DFT results

At the DFT-HSE06 level, PbZn2Se2Te in P3m1 shows a calculated lowest direct band-gap energy E_dir of 1.449 eV and a harmonic average of the effective mass of holes over crystal directions of 0.461 m0.

According to LDA+U, murdochite-type Mg6MnO8 (+1% uniaxial strain parallel to [001]) has a highest spin magnetic moment among all atomic sites of 2.840 Bohr magnetons.

At the HISS level, C28H16S2 in P2_1/c (under 6 GPa) shows a calculated band gap of 2.17 eV.

According to LDA (VWN), the Mg-Y-Pd compound MgYPd in P6_3/mmc (remark: doubtful: it includes the strain energy of another functional's geometry) has an energy per atom referenced to the P-62m structure of 87.88 meV/atom.

At the AM05 level, the Ba-Ti-Bi compound BaTiBi2 in Cmcm shows a volume of 33.0 Å3/atom.

According to DFT (LDA), the Cr-Pt compound CrPt5 in Cmmm has a ΔH_f of -0.14 eV/atom.

According to DFT-HSE06, Al3Ni4 in I4/mmm has a ΔH_f of -0.42 eV/atom.

At the SevenNet-0 (machine-learned potential) level, the W-Al compound WAl8 in I4/mmm (remark: doubtful: it relaxed to a cell whose proportions differ from the given one's by over 8%; without LO-TO splitting) shows a highest Γ-point phonon frequency of 277 cm⁻¹.

According to MACE-MPA-0 (machine-learned potential), IrNi5 in P-62m (+0.75% biaxial strain in the (0001) plane) has a volume of 11.7 Å3/atom.

According to DFT-r2SCAN, B2SbAs in Cm has a theoretical density of 5.707 g/cm³, a mean NN distance of 2.126 angstrom, a unit-cell edge length a of 13.21 angstrom, a unit cell dimension b of 3.537 angstrom, a c lattice constant of 8.486 angstrom and a conventional-cell β of 106.0 deg.

According to PET-MAD-S 1.6 (machine-learned potential), the copper mercury tin telluride Cu2HgSnTe4 in I-4 has a ΔH_f of -0.19 eV/atom.

According to HSE06+D3(BJ), Hf3SeTe5 in P3m1 has a N(E) within ~0.2 eV of E_F of 0.136 states/eV per atom.